Simulation summary

At the PBE level, Ti3AlN (Pm-3m) (-0.75% biaxial strain in the (001) plane) shows a strain energy of 0.561 meV/atom and an avg. in-plane stress (+ = tension) of -1.032 GPa.

At the MEAM (force field) level, Y3Pd4 (R-3) (+1.5% uniaxial strain along [0001]) shows a strain energy of 2.269 meV/atom and a uniaxial stress σ (positive in tension) of 2.423 GPa.

At the PET-OMAD-S (machine-learned potential) level, Pb<sub>2</sub>Nb<sub>2</sub>O<sub>7</sub> (Fd-3m) (-0.8% biaxial strain in the (001) plane) shows a strain energy of 1.261 meV/atom and an avg. in-plane stress (+ = tension) of -1.866 GPa.

According to EAM (force field), WMo<sub>6</sub> (Fmmm) (+1.5% biaxial strain in the (001) plane) has a strain energy of 9.784 meV/atom and an avg. in-plane stress (+ = tension) of 6.476 GPa.

According to PBE, HfZrTi<sub>2</sub>O<sub>8</sub> (Pm) (+2% uniaxial strain along [001]) has a strain energy of 0.820 meV/atom and a uniaxial stress σ (positive in tension) of 0.689 GPa.

According to GFN1-xTB (tight binding), GeSi5N8 (Pm) (+1.5% biaxial strain in the (001) plane) has a strain energy of 5.113 meV/atom and an avg. in-plane stress (+ = tension) of 4.662 GPa.

According to rSCAN, GeSi2 (P-3m1) (+1.2% uniaxial strain along [1-100]) has a strain energy of 1.521 meV/atom and a uniaxial stress σ (positive in tension) of 1.950 GPa.

At the PBE level, AgCrSeTe (R3m) (+1.5% biaxial strain in the (0001) plane) (remark: doubtful: it includes the strain energy of another functional's geometry) shows a strain energy of -4.813 meV/atom.

According to WC, mohite (Cu<sub>2</sub>SnS<sub>3</sub>) (-1.2% biaxial strain in the (001) plane) has a strain energy of 2.411 meV/atom and an avg. in-plane stress (+ = tension) of -1.635 GPa.

At the PET-MAD-S 1.6+D3(BJ) (machine-learned potential) level, Ba3Sn2As4 (P21/c) (+1.2% uniaxial strain along [001]) shows a strain energy of 0.677 meV/atom and a uniaxial stress σ (positive in tension) of 0.586 GPa.

According to PBE+D3(BJ), Nb<sub>2</sub>W<sub>2</sub>S<sub>7</sub>Se (P3m1) (-1.5% uniaxial strain along [1-100]) has a strain energy of 2.555 meV/atom and a uniaxial stress σ (positive in tension) of -2.873 GPa.

According to GFN1-xTB (tight binding), In3AlN4 (Pm) (-0.75% uniaxial strain along [010]) has a strain energy of 0.259 meV/atom and a uniaxial stress σ (positive in tension) of -0.707 GPa.

At the SevenNet-l3i5 (machine-learned potential) level, MnFe5Co (Cm) (+1.5% biaxial strain in the (100) plane) shows a strain energy of 5.512 meV/atom and an avg. in-plane stress (+ = tension) of 5.084 GPa.

According to vdW-DF-cx, WMoTe<sub>4</sub> (P-6m2) (-1.6% uniaxial strain along [1-100]) has a strain energy of 2.784 meV/atom and a uniaxial stress σ (positive in tension) of -2.069 GPa.

According to RPBE, GaSb (I-4m2) (-1.5% uniaxial strain along [110]) (remark: doubtful) has a strain energy of 1.591 meV/atom.

According to PBEsol, MgScSe<sub>2</sub>I (I-4m2) (+2.25% shear strain between [001] and [100]) has a strain energy of 0.492 meV/atom and a τ<sub>shear</sub> of 0.245 GPa.

At the WC level, RuPt (P4/mmm) (+1.6% biaxial strain in the (001) plane) (remark: doubtful) shows a strain energy of 9.692 meV/atom.

According to PBEsol, Sn2GePb (P3m1) (-1% uniaxial strain along [0001]) (remark: doubtful) has a strain energy of 0.874 meV/atom.

According to PBEsol, Cd2SiMoO7 (Cm) (-3% uniaxial strain along [010], other dimensions held) (remark: doubtful) has a strain energy of 4.665 meV/atom.

According to PET-OMat-S (machine-learned potential), LaCrGe<sub>3</sub> (P6<sub>3</sub>/mmc) (+3% biaxial strain in the (10-10) plane) has a strain energy of 16.68 meV/atom and an avg. in-plane stress (+ = tension) of 4.418 GPa.

According to PET-OMat-S (machine-learned potential), Ga2AlSb3 (Pm) (-1% uniaxial strain along [001]) has a strain energy of 0.858 meV/atom and a uniaxial stress σ (positive in tension) of -0.898 GPa.

According to MACE-MPA-0 (machine-learned potential), La<sub>2</sub>YLuO<sub>6</sub> (P3m1) (-0.75% biaxial strain in the (0001) plane) has a strain energy of 1.243 meV/atom and an avg. in-plane stress (+ = tension) of -1.799 GPa.

At the PET-MAD-S 1.6 (machine-learned potential) level, wurtzite SiGe (P63mc) (+2% uniaxial strain along [1-100]) shows a strain energy of 3.282 meV/atom and a uniaxial stress σ (positive in tension) of 2.504 GPa.

At the PBE level, InGaN<sub>2</sub> (P3m1) (+0.5% uniaxial strain along [0001]) shows a strain energy of 0.236 meV/atom and a uniaxial stress σ (positive in tension) of 1.219 GPa.

At the EAM (force field) level, Co10NiCu (P3m1) (-1.6% biaxial strain in the (0001) plane) shows a strain energy of 6.610 meV/atom and an avg. in-plane stress (+ = tension) of -6.206 GPa.

According to PBEsol, fluorite CaF<sub>2</sub> (-1% biaxial strain in the (001) plane) has a strain energy of 2.029 meV/atom and an avg. in-plane stress (+ = tension) of -1.917 GPa.

According to PBEsol, perovskite KMgF<sub>3</sub> (+3% uniaxial strain along [110], other dimensions held) has a strain energy of 3.825 meV/atom and a uniaxial stress σ (positive in tension) of 3.752 GPa.

At the PBE level, Zr<sub>2</sub>N<sub>2</sub>O (P1) (-1.5% uniaxial strain along [001]) shows a strain energy of 1.860 meV/atom and a uniaxial stress σ (positive in tension) of -2.975 GPa.

According to LDA, hexagonal BN (+3% uniaxial strain along [0001]) has a strain energy of 0.450 meV/atom and a uniaxial stress σ (positive in tension) of 0.705 GPa.

At the PET-OMat-S (machine-learned potential) level, In3GaPSb2As (Pmm2) (-3% uniaxial strain along [001], other dimensions held) shows a strain energy of 5.968 meV/atom and a uniaxial stress σ (positive in tension) of -2.106 GPa.

At the PET-OMat-S (machine-learned potential) level, Mg2ZnO3 (P-3m1) (+0.75% biaxial strain in the (0001) plane) shows a strain energy of 1.160 meV/atom and an avg. in-plane stress (+ = tension) of 2.516 GPa.

According to rigid-ion Morse (force field), SnSiO<sub>4</sub> (I4<sub>1</sub>md) (+1.2% biaxial strain in the (001) plane) has a strain energy of 3.550 meV/atom and an avg. in-plane stress (+ = tension) of 4.457 GPa.